Computed values

Task: estimate the r2SCAN result for Cl substituting for O (6-fold site) in Sr2HfRuO6 (I4/m) (16.7% Cl).
Answer: net spin moment of the cell 1.004 μB and largest spin moment on one atom 0.785 μB

Q: What does PBE0@PBE give for the (11-20) surface of wurtzite AlN (P63mc) (7.8 Å film)?
A: The calculated band gap is 4.6 eV.
As measured, bulk AlN (P63mc) has a band gap of 6.02 eV (298 K, direct).